When O₇SSn₄ in R3, no. 146 ([0001], [11̄00] shear strain component = +1.5%) is calculated with HSE06 hybrid DFT, the theoretical Eg is 1.48 eV.
We ran PET-OMat-S (machine-learned potential) on Cd₅Se₅TeZn in P3, no. 143 and found that its Hill shear modulus is 15.94 GPa, its isotropic Young's modulus in the Voigt–Reuss–Hill (VRH) scheme is 42.67 GPa, its elastic constant C11 is 66.38 GPa, its elastic constant C12 is 36.32 GPa, its elastic constant C13 is 28.32 GPa and its elastic constant C33 is 76.70 GPa.
When ordered Ge₀.₁₂₅Si₀.₈₇₅ in Cm, no. 8 ((010)-plane biaxial strain: +0.8%) is calculated with HSE06@PBE, the theoretical Eg is 1.05 eV.
When CaTiF5 in C2/c is calculated with N12, the maximum local spin moment is 0.889 μ_B.